Crystal, Space group, Case, Theory, Remark, Result
HBr on the bare ZrN(100) surface, -, "coverage 0.73 per nm², reacted: split into Br (on Zr) and H (on Zr), 1 Br-H bond opened", rev-vdW-DF2, the program warned about an electronic state, shortest Br(adsorbate)-Zr(surface) bond length 2.65 Å
parallel bilayer of H-WTe2 on SnS2 sliding from AbC AbA to AbC BcB stacking, -, "stacking sequence read from the bottom up, capital letters denote anions, lattice-matched by strain", rev-vdW-DF2, "not checked against measurements; rough, as the gap is nearly or fully closed; sensitive to the choice of valence shells", interlayer binding energy (in AbC BcB stacking) 21.14 meV/Å²; sliding barrier (out of AbC BcB stacking) 26.61 meV per unit cell; sliding barrier per area (out of AbC BcB stacking) 2.376 meV/Å²; sliding barrier (out of AbC AbA stacking) 15.75 meV per unit cell; peak interlayer shear stress (out of AbC BcB stacking) 536 MPa
alpha-aluminum(III) oxide, -, "Va_O–Va_O center, overall spin moment 1 μB when the defect charge is +1, 0 μB when it is 0", DFT (r2SCAN), such values missed their lab check, "ΔE_rel at q = +1, initial geometry q = 0 1.17 eV; Huang–Rhys factor in charge state +1, starting from the geometry of charge state 0 18; effective harmonic phonon energy of the q = +1 potential energy curve in the +1/0 configuration coordinate diagram 53 meV; ΔE_rel at q = 0, initial geometry q = +1 1.15 eV; Huang–Rhys factor in charge state 0, starting from the geometry of charge state +1 18; effective harmonic phonon energy of the q = 0 potential energy curve in the +1/0 configuration coordinate diagram 52 meV"
zinc-blende indium monophosphide, -, "P_In–Mg_In center, charge +1, Cs symmetry, local vibrational mode: the 11th highest of 12 found about its light atoms, in a phonon gap", DFT (r2SCAN), further local modes may be missing, vibration angle of the defect's P atom from a ⟨100⟩ direction 18 deg
amorphous HfAl2O5, -, one triplet O2 molecule, transition-state theory on r2SCAN+rVV10, "not checked against measurements; a learned potential made the glass; the search can miss sites where the gas takes an electron or reacts; for the intact gas, which may also react with the glass; uncertain by an order of magnitude or more; a real film may be far more permeable; in some cells the gas is partly an ion, which semilocal DFT favours, or the barrier is only a lower bound for its path, or a lower path may be missing, or some of the gas's spin passes to the glass, or one of the path's saddles is unconfirmed, so the barrier may be too low, or what the saddle joins is unconfirmed, or the top is approximate, as no saddle converged, or another electronic state may be lower", "log10 of the permeation coefficient in mol/(m·s·Pa) (low-pressure limit, 25 °C, median of 5 cells) -74.9; log10 of the permeation coefficient in mol/(m·s·Pa) (low-pressure limit, 200 °C, median of 5 cells) -53.0; log10 of the permeation coefficient in mol/(m·s·Pa) (low-pressure limit, 400 °C, median of 5 cells) -41.9"
the gas-phase oxygen transfer Mo(CH2CHCHCH2)2 + N2O → MoO(CH2CHCHCH2)2 + N2, -, -, ωB97M-V//ωB97X-D3(BJ), this method missed its lab check on transition metals' reaction enthalpies, "298 K reaction enthalpy -419.4 kJ/mol; reaction Gibbs free energy (T = 100 °C, p = 1 bar) -419.1 kJ/mol; reaction Gibbs free energy (T = 200 °C, p = 1 bar) -419.1 kJ/mol; reaction Gibbs free energy (T = 300 °C, p = 1 bar) -419.0 kJ/mol; reaction Gibbs free energy (T = 400 °C, p = 1 bar) -419.0 kJ/mol"
α-cristobalite SiO2(101) surface with 4.9 single silanols/nm², -, "etch step (*CH2)2(*O)SiF + HF(g) + H2O(g) → (*CH2)2SiF2 + *OH + H2O(g) (HF breaking the Si-O back bond, with H2O as the proton's relay; CH2 in place of two of the site's O neighbours), 1.63 nm² slab model", HSE06-D3(BJ)//r2SCAN+rVV10, -, "calculated thin-slab energy gap before the reaction step, taking surface states into account 7.10 eV; slab valence band maximum (VBM) including surface states, relative to vacuum, before reaction -8.38 eV; E_LUMO (slab, before reaction, vs. vacuum) -1.28 eV; calculated thin-slab band gap including surface states after the reaction step and removal of any gaseous product 7.22 eV; vacuum-aligned highest occupied level of the product slab, free of gaseous products -8.58 eV; E_LUMO − E_vac of the slab (after the step, any gaseous product desorbed) -1.36 eV"
RuO2 (ruthenia), P42/mnm, "P bound to the Ru vacancy, P neighboring 6 O, incl. Ru vacancy formation, μ_P from PH3 with H2 as product, μ_Ru from pure Ru", PBEsol on rescaled r2SCAN geometries, "not checked against measurements; run without spin, though r2SCAN would give the crystal moments", solution energy E_sol excluding zero-point energy -2.05 eV; solution energy E_sol with r²SCAN ZPE -2.21 eV
one Sc atom on free-standing monolayer GaSe with one Se vacancy in the upper face, -, -, RPBE on r2SCAN+rVV10 geometries, "not checked against measurements; may not be converged; a trap on the path costs more to leave; from below, a trap on the path costs more to leave; leaving the opening costs more", "out-of-plane diffusion barrier across the sheet from the top side, from the landing site 1.16 eV; out-of-plane diffusion barrier across the sheet from the bottom side, from the landing site 0.69 eV"
BAs (boron monoarsenide), F-43m, "under (001)[100] shear, all other stress components relaxed", DFT (PBEsol), -, true stress in shear at 21% strain 26.5 GPa; true stress in shear at 24.5% strain 29.2 GPa; true stress in shear at 28% strain 31.7 GPa; true stress in shear at 31.5% strain 33.4 GPa; true stress in shear at 35% strain 33.6 GPa; true stress in shear at 38.5% strain 32.9 GPa
"layered hexagonal phase of GaN containing zinc at 16.7% and titanium at 16.7% of the cation sites, constrained to stay flat", -, "Ga32Zn8Ti8N48 SQS supercell, one configuration, coherent with wurtzite (0001) at 0% biaxial strain", HSE06 on r2SCAN+rVV10 geometries, not checked against measurements, relative energy (wurtzite film = 0) 418.5 meV per formula unit
the reaction CH3OH* → CH3O* + H* on Mo(321) precovered with 1.2 PhEt per nm², -, "1.67 nm² cell, PhEt: ethylbenzene", RPBE//rev-vdW-DF2, -, activation energy from the adsorbed reactant 0.31 eV; reverse activation energy relative to the separately adsorbed products 2.09 eV
inward hopping of O at the Pt (111) facet, -, "weakest-bound of 5 O adatoms per supercell (10.6 atoms/nm²), from its preferred subsurface site in the top 2.15 Å to its preferred site 2.15 to 4.3 Å below the surface, others still adsorbed", r2SCAN+rVV10 + harmonic transition-state theory on rescaled rev-vdW-DF2 geometries and vibrations, "not checked against measurements; the layer reconstructs the surface, and other reconstructions may be lower; the saddle leads to a state with a displaced host atom", decimal logarithm of the rate constant k in reciprocal seconds at 200 °C 2.7; decimal logarithm of the rate constant k in reciprocal seconds at 300 °C 4.5; decimal logarithm of the rate constant k in reciprocal seconds at 400 °C 5.8
"Sc- and H-doped o-ZrO2 (Pca2₁), Sc on 3.12% of cation sites and H on 1.56% of anion sites", -, "0 GPa, Zr31ScO63H quasirandom supercell, single configuration", r2SCAN+rVV10, -, "volume per cation 33.85 Å^3; d_polar, anion average, referenced to fluorite sites 0.286 Å"
hexagonal lanthanum sesquioxide, P-3m1, "Ge_La–Ge_La center, charge -2, on the O site with 4 La at 2.37 to 2.45 Å, atom: Ge with 3 O at 1.93 to 1.95 Å, part of the defect", DFT (r2SCAN), -, ground-state q_Bader(Ge) 1.24 e
Si2N2O, Cmc21, "Mn on Si's site, charge 0, spin 3/2, about C1 symmetry, nucleus: Si with 1 O at 1.62 Å and 3 N at 1.72 to 1.73 Å, 3.13 Å from the atom with the most spin", PBEsol on HSE06 geometries, the isotropic part lacks core polarization, isotropic HFCC of ²⁹Si -10.0 MHz; ²⁹Si anisotropic hyperfine parameter b (with A∥ = a + 2b) -0.91 MHz
C on O's site with added F near the interface of amorphous Al2O3 on amorphous InGaZnO4, -, 6.3 Å into the amorphous InGaZnO4 from interface 2, HISS, one site in one model; includes a wider rearrangement of the stack; a lower state of another sort isn't counted; an unsure charge correction; its depth differs with its charge; not checked against measurements, "energy released on binding a free F atom, with the Fermi level at the valence-band maximum of amorphous InGaZnO4 0.53 eV; dissociation energy for release of a free F atom, E_F at midgap of a-InGaZnO4 2.30 eV; F binding energy with E_F at the conduction band edge of a-InGaZnO4 (free-atom reference, positive = bound) 5.64 eV"
beta-Ga2O3, C2/m, "Zr on Ga's site next to interstitial H, in its lowest form at each charge", DFT (r2SCAN), the pair may not be bound; not checked against measurements, "charge-state transition level (2+/0) referenced to the VBM 2.86 eV; shift per unit pressure of the (+2/0) defect level measured from the valence band edge, E_T − E_V 3 meV/GPa; d(E_C − E_T)/dp, +2/0 level 42 meV/GPa"
"Ir(111), with a quarter layer of O in fcc hollows (2×2)", -, "C atom (bonded to 3 H and N; one of 2 alike) of intact adsorbed SiH3(NMe2), coverage 0.98 per nm²", r2SCAN ΔSCF on r2SCAN+rVV10 geometries, "its lab check passed, but had no case like this; at best metastable, as a reacted form is lower", BE(C 1s) relative to the Fermi edge with single-line experimental calibration 285.06 eV
isolated slab with 6 metal-atom layers built from bulk P21/c ZrO2 in the (001) orientation, -, "2×1 supercell, non-passivated, 1 Ta_Zr and 1 N_O in each 54 Å² cell, dopants placed in the second cation layer", r2SCAN+rVV10, not checked against measurements; the k-mesh can miss a band edge, ionization energy of the surface near the dopants 8.01 eV; ionization energy at the surface far from the dopants 7.75 eV; dopant-side electron affinity 4.05 eV; E_vac − E_CBM at the far surface 3.79 eV; calculated band-gap energy (counting any surface states) 3.96 eV
the gas-phase ligand exchange RhHCl2 + BH3 → RhH2Cl + BH2Cl, -, -, ωB97X-D3(BJ), -, length of the first reactant's rhodium–chlorine bond undergoing reaction 2.19 Å; BO_Mayer(Rh–Cl) of the reacting bond in reactant 1 1.07; atomic charge of Rh in the first reactant from Hirshfeld population analysis 0.44 e; second reactant's reacting B–H bond length 1.20 Å; Mayer bond order (MBO) of the reactive B–H bond in the second reactant 0.98; Hirshfeld charge on B in the second reactant 0.18 e
gaseous ZnMeF, -, name: fluoro(methyl)zinc, G0W0@ωB97X-D3(BJ)//ωB97X-D3(BJ), -, "E_B of occupied level 1 (numbered from the HOMO, degenerate levels grouped) 11.4 eV"
near-interface Al_Si in SiO2/4H-SiC (polar faces), -, "1.3 Å into the amorphous SiO2 from interface 2, the C face, (000-1), of 4H-SiC against SiO2, at a site bonded to 1 C + 3 O, Fermi level at the VBM of 4H-SiC, against fcc Al and Si", DFT (r2SCAN), one site in one model; not checked against measurements, E^f (q = +1) 2.41 eV; E^f (q = 0) 1.94 eV; E^f (q = -1) 2.02 eV
gallium dangling bond back-bonded to three arsenic atoms near the interface of HfO2 with the (110) surface of GaAs, -, "1.0 Å into the GaAs from interface 2, the lower (110) face of GaAs against HfO2, total charge 0, reaction: Ga• + NH3 → Ga-NH2 + H", DFT (r2SCAN), "one path at one site in one model; the released atom ends up bonded, not free; not checked against measurements", "E_TS relative to neutral DB + NH3(g) 0.97 eV; final-state energy, E_FS, with the bare neutral dangling bond and NH3 in the gas phase as the energy zero 0.03 eV"